1. NiAs(10-10)/GaAs(110) interface: r2SCAN+rVV10 (remark: this method failed a lab check: work of separation) work of separation per unit area 0.79 J m-2
2. FeRh(100)/PtGeSe(010) interface: r2SCAN+rVV10 (remark: this method failed a lab check: work of separation) work of separation per unit area 2.10 J m-2
3. Sb$_{2}$Te$_{3}$(0001)/KPrS$_{2}$(0001) interface: r2SCAN+rVV10 work of separation per unit area 0.23 J m-2, shortest interfacial contact distance 3.64 Å, potential step due to the interface dipole 1.48 eV
4. Pm-3m LaMg(100) on Pnma Cr3C2(001): r2SCAN+rVV10 work of separation per unit area 2.72 J m-2, shortest interfacial contact distance 2.72 Å, Φ(LaMg) − Φ(Cr$_{3}$C$_{2}$) -2.21 eV